| Crystal | Case | Theory | Remark | Decadic logarithm of the reactive sticking coefficient at 300 °C in the absence of blocking by the layer |
|---|---|---|---|---|
| the reaction MoO2Cl2* → MoOCl2* + O* on Mo(110) precovered with 7.1 CO per nm² | 1.12 nm² cell | harmonic transition-state theory on optB88-vdW//rev-vdW-DF2 | the same calculation in rev-vdW-DF2 missed its lab check on clean surfaces' barriers; may be too fast, as any rise to the separated fragments isn't counted | 0.0 |
| elementary step H$_2$O* → OH* + H* on the Ru(10-15) surface precovered by 2.4 Me-amd nm⁻² | 1.69 nm² cell, Me-amd: N,N'-dimethylacetamidinate | harmonic transition-state theory on RPBE//rev-vdW-DF2 | any barrier to entering the layer is left out | -7.3 |